the reaction Ta(N(CH3)2)3(NH)* + H* → Ta(N(CH3)2)2(NH)* + HN(CH3)2* on N-terminated ε-TaN(10-11) was studied in rev-vdW-DF2 (remark: the saddle is only one stage's, and another may be higher; a much lower path may exist; DFT didn't follow the whole path), where its dTS(Ta-N), breaking bond equals 2.28 Å, its TS N···H distance (bond formation) equals 1.45 Å, its magnitude of the imaginary frequency at the transition state in the rigid-slab approximation equals 1065 cm^-1, its Q_ads^TS (Bader, net) equals -0.23 e and its E_ZPE(TS) − E_ZPE(IS) equals -0.03 eV.